First-principles data

crystal  case  theory  remark  result
slab model of the monoclinic HfO2 (010) surface (P21/c, free-standing, 6 cation layers)  in-plane lattice constants optimized, areas taken before relaxation, unpassivated  r²SCAN on r²SCAN+rVV10 geometries  not checked against measurements  surface energy (mean of both faces) 1.52 J/m²; energy with respect to the bulk monoclinic (P21/c) phase 417.8 meV per cation; magnitude of the vacuum potential step across the slab 0.00 eV
slab model of the monoclinic Hf0.5Zr0.5O2 (001) surface (P21/c, free-standing, 3 cation layers)  Hf/Zr/Hf/Zr plane sequence, bare faces  r²SCAN on r²SCAN+rVV10 geometries  not checked against measurements; it may have no barrier to the lower form; only metastable  surface energy (mean of both faces) 1.86 J/m²; energy with respect to the bulk monoclinic (P21/c) phase 1032.0 meV per cation; magnitude of the vacuum potential step across the slab 0.29 eV
vacuum-separated ZrO2 (112) slab containing 8 cation planes and constructed from the tetragonal structure (space group P42/nmc)  orientation given for a 3.6 × 3.6 × 5.2 Å bulk cell, each surface carrying 1 adsorbed NH3 per 37 Å²  r²SCAN+rVV10  not checked against measurements; it may have no barrier to the lower form; only metastable  surface energy (mean of both faces, relative to the crystal and free NH3 at 0 K) 1.24 J/m²; relative energy (references: bulk monoclinic P21/c and free NH3, 0 K) 419.4 meV per cation; adsorption energy per NH3 relative to the bare film (negative if favorable) -1.614 eV; relative energy (vs. this slab's lowest-energy structure found) 20 meV per cation